Calculated properties

* triclinic ScAgH4Cr2O10 [P-1, no. 2], neutral missing oxygen atom (site 3 of 5), calculated in a cell of 36 atoms: PBEsol (remark: doubtful: differences from other cells or methods may come from unequal k-meshes, smearings or other settings) largest local magnetic moment (spin contribution) 0.744 μ_B
* trigonal TiV8Mo3 [P3m1, no. 156], manganese atom occupying a vanadium lattice site (site 1 of 4), on 1 of 24 sublattice sites: r2SCAN average DOS within approximately ±0.4 eV of the Fermi level 0.711 states/eV per atom
* monoclinic AlNbO4, nickel atom occupying an aluminum lattice site, on 1 of 6 sublattice sites: r2SCAN net spin magnetic moment per cell 1 μ_B, largest local magnetic moment (spin contribution) 0.886 μ_B
* hexagonal ZrNi6Si4 [P-6m2, no. 187]: PET-OMat-S (machine-learned potential) bulk modulus B 183 GPa
* tetragonal Pt2Cu3 [P4_2/m, no. 84], gallium atom occupying a platinum lattice site, on 1 of 12 sublattice sites: LDA average DOS within approximately ±0.4 eV of the Fermi level 0.511 states/eV per atom
* TiAl3-type Pd3In [I4/mmm], Rh substituting for Pd (site 2 of 2), 1 in 24: PET-OMAD-S (machine-learned potential) energy of substitution 0.72 eV
* Fr3RbCu3Ag [Fmmm]: HSE06 average volume per atom 44.7 Å³ per atom
* triclinic CuPtF6 [P-1, no. 2]: mBEEF largest local magnetic moment (spin contribution) 0.780 μ_B
* monoclinic TiS2I2 [C2/m, no. 12], neutral missing sulfur atom (site 1 of 2), pure-element reservoirs, 30-atom supercell: TM (remark: doubtful: it includes the strain energy of another functional's geometry) defect formation enthalpy ΔHf 0.47 eV
* Sc2RuIr, film with its surfaces parallel to the (110) planes, thickness of about 9 Å, with substitution of the outermost Ir by Ag: r2SCAN average DOS within approximately ±0.2 eV of the Fermi level 0.561 states/eV per atom
* rhombohedral Cs3Rb2CuBiSb [R3m, no. 160]: PBE0 (remark: doubtful: it includes the strain energy of another functional's geometry) mixing enthalpy with respect to R-3m Cs3Rb2CuSb2 and R-3m Cs3Rb2CuBi2 0.510 meV per atom
* trigonal HfZrSe2Te2 [P3m1, no. 156], scandium atom occupying a zirconium lattice site (site 1 of 2), on 1 of 6 sublattice sites: HSE06+D3(BJ) energy of substitution -0.28 eV
* PbZnSe2 [P63mc], Bi substituting for Pb, 1 in 8: LDA calculated largest eigenvalue gap in the neighborhood of the Fermi level 0.459 eV, calculated electronic gap between occupied and empty levels 0.000 eV
* rhombohedral Mn2ZnC (11-20) [R-3m, no. 166], film 7.0 angstroms in thickness: HISS (remark: doubtful) work function φ 4.18 eV
* Pb4CdS5 [I4]: TM me* 0.23 mₑ
* tetragonal Mg4SeSTe2 [I-4, no. 82]: HSE06 volumetric mass density 3.360 g/cm³, average nearest-neighbor distance 2.567 Å, lattice parameter a 6.136 Å, cell length c 12.16 Å, avg. distance from Se to its 4 NNs 2.584 Å, avg. distance from S to its 4 NNs 2.477 Å